RhSr₃Te₂ (space group #164) was studied in the learned potential PET-MAD, at its own relaxed structure and not DFT's, where its MLFF-relaxed volume equals 34.23 Å³/atom, its ΔE_f (MLIP-only relaxation) equals -1.158 eV per atom and its E_hull (ML potential only, no DFT relaxation) equals 319 meV/atom.

Within the learned potential PET-MAD, at its own relaxed structure and not DFT's, KAsO2 (space group Cc) is found to have a MLFF-relaxed volume of 18.47 Å³/atom, a ΔE_f (MLIP-only relaxation) of -1.598 eV per atom and an E_hull (ML potential only, no DFT relaxation) of 73 meV/atom.

Within the learned potential PET-MAD, at its own relaxed structure and not DFT's, AuBa₂ (space group #164) is found to have a MLFF-relaxed volume of 50.38 Å³/atom, a ΔE_f (MLIP-only relaxation) of -0.532 eV per atom and an E_hull (ML potential only, no DFT relaxation) of 68 meV/atom.

Within a learned potential, which relaxed it where DFT didn't, ClMgN₂Nb (space group #164) is found to have a MLFF-relaxed volume of 15.33 Å³/atom, a ΔE_f (MLIP-only relaxation) of -1.194 eV per atom and an E_hull (ML potential only, no DFT relaxation) of 204 meV/atom.

Within a learned potential, which relaxed it where DFT didn't, Mn₅Na₆Te₈ (space group #5) is found to have a MLFF-relaxed volume of 30.88 Å³/atom, a ΔE_f (MLIP-only relaxation) of -0.794 eV per atom and an E_hull (ML potential only, no DFT relaxation) of 51 meV/atom.

Within the learned potential PET-MAD, at its own relaxed structure and not DFT's, BiCs₆F₂Hg (space group #225) is found to have a MLFF-relaxed volume of 41.89 Å³/atom, a ΔE_f (MLIP-only relaxation) of -1.373 eV per atom and an E_hull (ML potential only, no DFT relaxation) of 27 meV/atom.

perrhenic anhydride (space group #13) was studied in a learned potential, which relaxed it where DFT didn't, where its MLFF-relaxed volume equals 15.26 Å³/atom, its ΔE_f (MLIP-only relaxation) equals -1.459 eV per atom and its E_hull (ML potential only, no DFT relaxation) equals 35 meV/atom.

Within a learned potential, which relaxed it where DFT didn't, Fe₂Li₈Pd₉ (space group #164) is found to have a MLFF-relaxed volume of 13.45 Å³/atom, a ΔE_f (MLIP-only relaxation) of -0.327 eV per atom and an E_hull (ML potential only, no DFT relaxation) of 34 meV/atom.

Within a learned potential, which relaxed it where DFT didn't, CuNa₆O₆Pd₂ (space group #65) is found to have a MLFF-relaxed volume of 17.15 Å³/atom, a ΔE_f (MLIP-only relaxation) of -1.180 eV per atom and an E_hull (ML potential only, no DFT relaxation) of 79 meV/atom.

Within a learned potential, which relaxed it where DFT didn't, H₄KMnO₄ (space group #2) is found to have a MLFF-relaxed volume of 10.59 Å³/atom, a ΔE_f (MLIP-only relaxation) of -1.477 eV per atom and an E_hull (ML potential only, no DFT relaxation) of 27 meV/atom.

tin dichloride (space group #38) was studied in a learned potential, which relaxed it where DFT didn't, where its MLFF-relaxed volume equals 25.25 Å³/atom, its ΔE_f (MLIP-only relaxation) equals -1.146 eV per atom and its E_hull (ML potential only, no DFT relaxation) equals 20 meV/atom.

CsAlZrO4 (space group R-3m) was studied in a learned potential, which relaxed it where DFT didn't, where its MLFF-relaxed volume equals 22.11 Å³/atom, its ΔE_f (MLIP-only relaxation) equals -3.129 eV per atom and its E_hull (ML potential only, no DFT relaxation) equals 166 meV/atom.

Within the learned potential PET-MAD, at its own relaxed structure and not DFT's, Cu8Hg2S7 (space group C2) is found to have a MLFF-relaxed volume of 21.69 Å³/atom, a ΔE_f (MLIP-only relaxation) of -0.168 eV per atom and an E_hull (ML potential only, no DFT relaxation) of 82 meV/atom.

NaNi2BeAs (space group P4/nmm) was studied in the learned potential PET-OMATPES, at its own relaxed structure and not DFT's, where its MLFF-relaxed volume equals 13.73 Å³/atom, its ΔE_f (MLIP-only relaxation) equals -0.406 eV per atom and its E_hull (ML potential only, no DFT relaxation) equals 45 meV/atom.

CrH₇LiTi (space group #1) was studied in the learned potential PET-OMATPES, at its own relaxed structure and not DFT's, where its MLFF-relaxed volume equals 7.15 Å³/atom, its ΔE_f (MLIP-only relaxation) equals -0.198 eV per atom and its E_hull (ML potential only, no DFT relaxation) equals 87 meV/atom.

F₆MnPa (space group #225) was studied in the learned potential PET-OMATPES, at its own relaxed structure and not DFT's, where its MLFF-relaxed volume equals 19.76 Å³/atom, its ΔE_f (MLIP-only relaxation) equals -3.660 eV per atom and its E_hull (ML potential only, no DFT relaxation) equals 39 meV/atom.

KRh2Cd2Sn2 (space group P-4m2) was studied in the learned potential PET-MAD, at its own relaxed structure and not DFT's, where its MLFF-relaxed volume equals 25.24 Å³/atom, its ΔE_f (MLIP-only relaxation) equals -0.222 eV per atom and its E_hull (ML potential only, no DFT relaxation) equals 137 meV/atom.

As₂OsTe₂W₂ (space group #166) was studied in a learned potential, which relaxed it where DFT didn't, where its MLFF-relaxed volume equals 19.96 Å³/atom, its ΔE_f (MLIP-only relaxation) equals 0.087 eV per atom and its E_hull (ML potential only, no DFT relaxation) equals 273 meV/atom.

Within the learned potential PET-MAD, at its own relaxed structure and not DFT's, Ag₄Cl₅Cs (space group #59) is found to have a MLFF-relaxed volume of 24.86 Å³/atom, a ΔE_f (MLIP-only relaxation) of -0.910 eV per atom and an E_hull (ML potential only, no DFT relaxation) of 62 meV/atom.

NaNi₂Sb₂Ta (space group #160) was studied in the learned potential PET-OMATPES, at its own relaxed structure and not DFT's, where its MLFF-relaxed volume equals 18.69 Å³/atom, its ΔE_f (MLIP-only relaxation) equals -0.319 eV per atom and its E_hull (ML potential only, no DFT relaxation) equals 33 meV/atom.

Within the learned potential PET-OMATPES, at its own relaxed structure and not DFT's, Ba₂Ca₃Gd₂Te₈ (space group #3) is found to have a MLFF-relaxed volume of 37.09 Å³/atom, a ΔE_f (MLIP-only relaxation) of -1.855 eV per atom and an E_hull (ML potential only, no DFT relaxation) of 57 meV/atom.

Within a learned potential, which relaxed it where DFT didn't, MnVO4 (space group P-1) is found to have a MLFF-relaxed volume of 10.10 Å³/atom, a ΔE_f (MLIP-only relaxation) of -2.214 eV per atom and an E_hull (ML potential only, no DFT relaxation) of 19 meV/atom.

europium(II) orthosilicate (space group #70) was studied in the learned potential PET-OMATPES, at its own relaxed structure and not DFT's, where its MLFF-relaxed volume equals 14.88 Å³/atom, its ΔE_f (MLIP-only relaxation) equals -3.199 eV per atom and its E_hull (ML potential only, no DFT relaxation) equals -30 meV/atom.

Within a learned potential, which relaxed it where DFT didn't, FNi₂O₄P (space group #141) is found to have a MLFF-relaxed volume of 10.81 Å³/atom, a ΔE_f (MLIP-only relaxation) of -2.098 eV per atom and an E_hull (ML potential only, no DFT relaxation) of -9 meV/atom.

Within a learned potential, which relaxed it where DFT didn't, YNi8BeSi4 (space group I4/mcm) is found to have a MLFF-relaxed volume of 11.79 Å³/atom, a ΔE_f (MLIP-only relaxation) of -0.617 eV per atom and an E_hull (ML potential only, no DFT relaxation) of 31 meV/atom.

Within a learned potential, which relaxed it where DFT didn't, Cu₃O₄ (space group #71) is found to have a MLFF-relaxed volume of 10.57 Å³/atom, a ΔE_f (MLIP-only relaxation) of -0.538 eV per atom and an E_hull (ML potential only, no DFT relaxation) of 125 meV/atom.

Cl₉Fe₂Na₇O₂ (space group #139) was studied in a learned potential, which relaxed it where DFT didn't, where its MLFF-relaxed volume equals 21.00 Å³/atom, its ΔE_f (MLIP-only relaxation) equals -1.883 eV per atom and its E_hull (ML potential only, no DFT relaxation) equals 46 meV/atom.

Within a learned potential, which relaxed it where DFT didn't, InLu₃Se₆ (space group #11) is found to have a MLFF-relaxed volume of 24.61 Å³/atom, a ΔE_f (MLIP-only relaxation) of -1.708 eV per atom and an E_hull (ML potential only, no DFT relaxation) of 59 meV/atom.

BReSi (space group #62) was studied in a learned potential, which relaxed it where DFT didn't, where its MLFF-relaxed volume equals 12.09 Å³/atom, its ΔE_f (MLIP-only relaxation) equals 0.095 eV per atom and its E_hull (ML potential only, no DFT relaxation) equals 473 meV/atom.

Th6Al11 (space group P-62m) was studied in the learned potential PET-MAD, at its own relaxed structure and not DFT's, where its MLFF-relaxed volume equals 24.02 Å³/atom, its ΔE_f (MLIP-only relaxation) equals -0.392 eV per atom and its E_hull (ML potential only, no DFT relaxation) equals 58 meV/atom.

F₅Rb₃Zn (space group #215) was studied in the learned potential PET-MAD, at its own relaxed structure and not DFT's, where its MLFF-relaxed volume equals 21.63 Å³/atom, its ΔE_f (MLIP-only relaxation) equals -2.800 eV per atom and its E_hull (ML potential only, no DFT relaxation) equals 78 meV/atom.

Na2Tl3Mo2I11 (space group P-62m) was studied in a learned potential, which relaxed it where DFT didn't, where its MLFF-relaxed volume equals 35.70 Å³/atom, its ΔE_f (MLIP-only relaxation) equals -0.617 eV per atom and its E_hull (ML potential only, no DFT relaxation) equals 75 meV/atom.